{"compound": "hexagonal ordered Ba0.5Ca0.5As", "space_group": "P-6m2", "system": "under uniaxial strain of +2% in the [1-100] direction", "method": "DFT (LDA)", "remark": "without LO-TO splitting", "highest Γ-point phonon frequency [cm⁻¹]": 228}
{"compound": "monoclinic PbSnSSe", "space_group": "P2/m", "method": "DFT (r2SCAN)", "atomic volume [Å³/atom]": 27}